{"formula": "(101) face of α-cristobalite (SiO2) bearing 4.9 single silanols (≡Si–OH) per square nanometre", "case": "reaction O-Sn(NMe2)3* + N2H4 → O-Sn(NMe2)2(NHNH2)* + HNMe2 (co-reactant's ligand exchange; following O-H* + Sn(NMe2)4 → O-Sn(NMe2)3* + HNMe2; the grafted Sn is bonded to one O of the surface), 1.63 nm² cell", "xc": "r²SCAN+rVV10", "vibrational zero-point contribution to the energy barrier from the adsorbed state [eV]": -0.07, "ZPE(TS) − ZPE(separated reactants) [eV]": -0.01, "zero-point vibrational energy (ZPVE) correction to the adsorption energy prior to reaction [eV]": 0.06, "ZPE contribution to ΔE_rxn (separated products relative to separated reactants) [eV]": 0.05}
{"formula": "(0001) surface of β-Si3N4 covered with NH2 (6.0 nm⁻²) and NH (6.0 nm⁻²)", "case": "reaction N-H* + N-Si(NH2)3* → (N)2Si(NH2)2* + NH3 (condensation; following N-H* + SiCl4 → N-SiCl3* + HCl and then N-SiCl3* + NH3 → N-SiCl2(NH2)* + HCl and then N-SiCl2(NH2)* + NH3 → N-SiCl(NH2)2* + HCl and then N-SiCl(NH2)2* + NH3 → N-Si(NH2)3* + HCl; the grafted Si is bonded to one NH of the surface), 1.50 nm² cell", "xc": "r²SCAN+rVV10", "zero-point correction to the reaction barrier [eV]": 0.00, "ZPVE correction to the reaction energy to the separated products [eV]": -0.07}
{"formula": "clean GaAs (110)", "case": "reaction Te(C2H5)2(g) → TeC2H5* + C2H5* (dissociative adsorption; TeC2H5 goes to the Ga atom and C2H5 to the As atom) at two bonded surface atoms (bare Ga and bare As), 1.35 nm² cell", "xc": "r²SCAN+rVV10", "ZPE shift of the forward reaction barrier, from the adsorbed state [eV]": -0.06, "ZPE correction to the apparent activation barrier, measured from the separated reactants [eV]": -0.04, "ZPE contribution to the adsorption energy of the precursor state before reaction [eV]": 0.02, "change in the product's energy relative to the separated reactants on including ZPE [eV]": 0.02}
{"formula": "Si(100)-(2×1), with one H on each dimer atom", "case": "etch step Br2(g) → Br (held as an anion, near the surface but with no covalent bond to it) + Br (on a further Si and a further Si), with the surface's Si-Si parted (the first reaction of Br2 near the Si-Si back bond of (*Si)2(*SiH)SiBr), 1.18 nm² cell", "xc": "r²SCAN+rVV10", "zero-point energy term ΔZPE in the reaction barrier from the adsorbed state [eV]": 0.01, "change in zero-point energy from the separated reactants to the transition state [eV]": 0.02, "zero-point contribution to the adsorption energy of the reactant [eV]": 0.01, "zero-point term in the energy of reaction, referenced to the separated reactants [eV]": 0.02}